silicon in Fd$\bar{3}$m, substitutional Sb on the Si site at the 90° Shockley partial dislocation, Burgers vector 1/6⟨112⟩, line along ⟨110⟩, glide plane (111), core structure: glide set, with the double-period reconstruction, one defect per 15.4 Å of line by r2SCAN meta-GGA (remark: this method missed its lab check) -> binding energy to the dislocation (positive = attractive) at a Fermi level 0.07 eV above the VBM 0.30 eV, binding energy to the dislocation (positive = attractive) at a Fermi level 0.59 eV above the VBM 0.30 eV
gallium arsenide in F$\bar{4}$3m, arsenic vacancy in the core of the 90° As-core Shockley partial, Burgers vector 1/6⟨112⟩, line along ⟨110⟩, glide plane (111), core structure: glide set, with the double-period reconstruction, one defect per 16.0 Å of line by r2SCAN meta-GGA (remark: this method missed its lab check in Si; includes the potential of a charged line, which depends on the cell; a neighbour fills the vacancy at the core or in the bulk) -> binding energy to the dislocation (positive = attractive) for a mid-gap Fermi level, charge state -1 at the core and +1 in the bulk 2.36 eV, binding energy to the dislocation in charge state -1 (positive = attractive) 2.55 eV, binding energy to the dislocation in charge state -3 (positive = attractive) 3.00 eV
tungsten in Im$\bar{3}$m, germanium replacing tungsten at the pure edge (1/2)⟨111⟩ dislocation, Burgers vector 1/2⟨111⟩, line along ⟨112⟩, glide plane (110), one defect per 7.7 Å of line by r²SCAN on PBEsol geometries (remark: this method missed its lab check) -> defect–dislocation interaction energy, with attraction counted as positive 1.39 eV
molybdenum in Im$\bar{3}$m, Cl interstitial at the 1/2⟨111⟩ 71° mixed dislocation, Burgers vector 1/2⟨111⟩, line along ⟨111⟩, glide plane (110), one defect per 8.1 Å of line by DFT (PBEsol) (remark: the same calculation in r2SCAN missed its lab check in other metals) -> defect–dislocation interaction energy, with attraction counted as positive 4.84 eV